{"compound": "SnSi2O6", "space_group": "C2", "method": "DFT-PBEsol", "remark": "doubtful: it includes the strain energy of another functional's geometry", "energy relative to the composition-weighted average of SiO2 and SnO2 in their P3221 forms [meV/atom]": 4.095}